Q: What does a learned potential, which relaxed it where DFT didn't give for Rb2Mo3Ru3As6 (P-6)?
A: The volume, as a learned potential alone relaxes it is 23.12 Å³ per atom, the formation energy, as a learned potential alone relaxes it is -0.255 eV per atom and the energy above rivals, as a learned potential alone relaxes it is 118 meV per atom.